{"formula": "As2GeRb2", "sg": "Ibam", "case": "V_Rb^{0} defect, 30-atom supercell", "xc": "DFT (r2SCAN)", "remark": "doubtful: the moment doesn't fit the electron count, so bands are partly filled on this k-mesh", "net spin moment of the cell [μB]": 0.880, "largest spin moment on one atom [μB]": 0.088}
{"formula": "AlCr3Mn2S8", "sg": "R-3m", "case": "V_Mn^{0} defect, 28-atom supercell", "xc": "DFT (r2SCAN)", "remark": "doubtful: the moment doesn't fit the electron count, so bands are partly filled on this k-mesh", "net spin moment of the cell [μB]": 2.778, "largest spin moment on one atom [μB]": 4.202}
{"formula": "CdAs2 (cadmium diarsenide)", "sg": "I4122", "case": "Ta_Cd defect, sublattice concentration 1/8", "xc": "AM05", "remark": "doubtful: the moment doesn't fit the electron count, so bands are partly filled on this k-mesh", "net spin moment of the cell [μB]": 1.149, "largest spin moment on one atom [μB]": 0.678}
{"formula": "chalcopyrite zinc germanium arsenide", "sg": "I-42d", "case": "Ta_Ge defect, sublattice concentration 1/8", "xc": "DFT-PBEsol", "net spin moment of the cell [μB]": 0.926, "largest spin moment on one atom [μB]": 0.397}
{"formula": "AuAl", "sg": "Pnma", "case": "Fe substituting for Au, 6.25% Fe", "xc": "AM05", "remark": "doubtful", "net spin moment of the cell [μB]": 1.227}
{"formula": "Ag2CrO2", "sg": "P-3m1", "case": "V_Cr^{0} defect, 35-atom supercell", "xc": "HISS", "net spin moment of the cell [μB]": 13.78, "largest spin moment on one atom [μB]": 2.210}
{"formula": "RbK2P", "sg": "Fm-3m", "case": "S substituting for P, 1 in 8", "xc": "r2SCAN+D3(BJ)", "remark": "doubtful", "net spin moment of the cell [μB]": 0.000, "largest spin moment on one atom [μB]": 0.000}
{"formula": "BaMnAl3", "sg": "Pm-3m", "case": "neutral Al vacancy, 40-atom cell", "xc": "DFT (LDA)", "remark": "doubtful", "net spin moment of the cell [μB]": 0.886, "largest spin moment on one atom [μB]": 0.467}
{"formula": "ferroelectric LiTaO3", "sg": "R3c", "case": "Ru substituting for Li, 1 in 8", "xc": "r2SCAN+D3(BJ)", "remark": "doubtful", "net spin moment of the cell [μB]": 0.409, "largest spin moment on one atom [μB]": 0.126}
{"formula": "Ag2BaSSiTe3", "sg": "P1", "case": "Bi_Te defect (site 3 of 3), 5.56% Bi-doped", "xc": "r2SCAN50", "net spin moment of the cell [μB]": 1, "largest spin moment on one atom [μB]": 0.294}
{"formula": "N2RaTh", "sg": "P63/mmc", "case": "V_Ra^{0} defect, 32-atom supercell", "xc": "r2SCAN+D3(BJ)-ATM", "remark": "doubtful: the moment doesn't fit the electron count, so bands are partly filled on this k-mesh", "net spin moment of the cell [μB]": 1.899, "largest spin moment on one atom [μB]": 0.158}
{"formula": "Al2Fe3Si3", "sg": "P-1", "case": "Sb_Si defect (6-fold site), sublattice concentration 1/12", "xc": "WC", "net spin moment of the cell [μB]": 0.991, "largest spin moment on one atom [μB]": 0.379}
{"formula": "InN", "sg": "F-43m", "case": "Ni substituting for In, 12.5% Ni", "xc": "DFT (r2SCAN)", "net spin moment of the cell [μB]": 3, "largest spin moment on one atom [μB]": 1.786}
{"formula": "Cs3FH2", "sg": "P-3m1", "case": "Li_i^{0} defect, 24-atom supercell", "xc": "MGGAC", "net spin moment of the cell [μB]": 1, "largest spin moment on one atom [μB]": 0.027}
{"formula": "CrI3", "sg": "P-31m", "case": "neutral H interstitial, 24-atom cell", "xc": "MS1", "net spin moment of the cell [μB]": 19, "largest spin moment on one atom [μB]": 3.274}
{"formula": "Cd7S5Se2", "sg": "I-4m2", "case": "neutral Cd vacancy (site 1 of 4), 28-atom cell", "xc": "DFT-PBEsol", "remark": "doubtful: the moment doesn't fit the electron count, so bands are partly filled on this k-mesh", "net spin moment of the cell [μB]": 0.593, "largest spin moment on one atom [μB]": 0.123}